## chromium(VI) oxide (Ama2), +3% uniaxial strain along [100]
optB88-vdW results
remark: doubtful
direction-averaged hole mass mh (harmonic mean): 2.133 mₑ

## In₂SSe (Pmn2₁)
DFT (PBE) results
direction-averaged hole mass mh (harmonic mean): 0.681 mₑ
VRH shear modulus G: 14.27 GPa
polycrystalline Young's modulus (Hill): 33.82 GPa
Poisson's ratio (Voigt–Reuss–Hill average): 0.184
speed of sound (longitudinal, polycrystalline): 2.682 km s⁻¹

## AuNaO₈Re₂ (I4̄), at 3 GPa
r2SCAN meta-GGA results
remark: doubtful
direction-averaged hole mass mh (harmonic mean): 4.389 mₑ

## silver aluminum oxide (P6₃/mmc), +0.5% biaxial strain in the (0001) plane
PBEsol+D3(BJ) results
remark: doubtful
direction-averaged hole mass mh (harmonic mean): 2.300 mₑ

## GeMg₂O₆Ti (R3)
DFT (PBE) results
direction-averaged hole mass mh (harmonic mean): 1.634 mₑ

## AsGa₄P₃ (P4̄3m), +2.4% uniaxial strain along [110]
DFT (PBE) results
direction-averaged hole mass mh (harmonic mean): 0.154 mₑ
strain energy: 4.409 meV atom⁻¹
uniaxial stress (+ tensile, − compressive): 2.797 GPa

## YSc4GaN6 (Cm)
DFT (PBEsol) results
direction-averaged hole mass mh (harmonic mean): 0.570 mₑ

## AlCu₂O₄Sc (P312)
DFT (PBE) results
direction-averaged hole mass mh (harmonic mean): 4.029 mₑ

## InN₂Sc (C2/m), +1.6% uniaxial strain along [001], other dimensions held
DFT (PBE) results
remark: doubtful: the differences between the cells may be largely numerical noise or rounding
direction-averaged hole mass mh (harmonic mean): 0.545 mₑ

## AlN₂Sc (P4/mmm)
DFT-LDA results
direction-averaged hole mass mh (harmonic mean): 0.287 mₑ

## BaGe₃O₉Sn (P6̄c2), +3.6% biaxial strain in the (10-10) plane, other dimensions held
DFT (PBEsol) results
remark: doubtful
direction-averaged hole mass mh (harmonic mean): 2.977 mₑ
strain energy: 25.64 meV atom⁻¹

## GeO₆Si₂ (C2)
DFT (PBEsol) results
remark: doubtful
direction-averaged hole mass mh (harmonic mean): 3.362 mₑ

## AlInO₃ (R3m), -2% biaxial strain in the (11-20) plane
r²SCAN+rVV10 results
remark: doubtful
direction-averaged hole mass mh (harmonic mean): 1.591 mₑ

## cubic perovskite barium titanium oxide, -1.2% biaxial strain in the (001) plane
DFT (PBEsol) results
remark: doubtful
direction-averaged hole mass mh (harmonic mean): 1.152 mₑ

## HfO₆Sr₂Zr (P4/mcc)
DFT (PBEsol) results
remark: doubtful
direction-averaged hole mass mh (harmonic mean): 0.901 mₑ

## GeO₈Si₂Sn (Pmmm), +0.5% uniaxial strain along [010]
DFT (PBEsol) results
direction-averaged hole mass mh (harmonic mean): 1.345 mₑ
strain energy: 0.256 meV atom⁻¹
uniaxial stress (+ tensile, − compressive): 2.102 GPa

## GeMg₃O₄ (Cm)
DFT-LDA results
remark: doubtful
direction-averaged hole mass mh (harmonic mean): 1.968 mₑ

## Hg₂S₄SeZn₃ (Imm2), +3% shear strain between [100] and [010]
DFT (PBE) results
direction-averaged hole mass mh (harmonic mean): 0.154 mₑ
strain energy: 0.934 meV atom⁻¹
shear stress component: 0.423 GPa

## potassium germanium iodide (R3m)
DFT-LDA results
direction-averaged hole mass mh (harmonic mean): 0.110 mₑ

## Hf₂KLaO₆ (Amm2)
r2SCAN meta-GGA results
direction-averaged hole mass mh (harmonic mean): 1.377 mₑ

## C₃GeSi₂ (P6₃mc), -0.8% biaxial strain in the (11-20) plane
GFN1-xTB (tight binding) results
direction-averaged hole mass mh (harmonic mean): 1.128 mₑ
strain energy: 1.977 meV atom⁻¹
mean biaxial stress (tension positive): -3.441 GPa

## HfSe₈SnZr₂ (I4̄)
DFT-LDA results
direction-averaged hole mass mh (harmonic mean): 0.354 mₑ

## trigonal selenium, +3% biaxial strain in the (0001) plane
r²SCAN+D3(BJ) results
direction-averaged hole mass mh (harmonic mean): 0.452 mₑ
strain energy: 2.724 meV atom⁻¹
mean biaxial stress (tension positive): 0.507 GPa
experiment: unstrained Se (trigonal, P3121): hole mass = 1.4 m_e (density-of-states)

## Br₃ClNa₄ (Pm3̄m), on the lattice of Ag4Br3Cl
r2SCAN meta-GGA results
direction-averaged hole mass mh (harmonic mean): 1.016 mₑ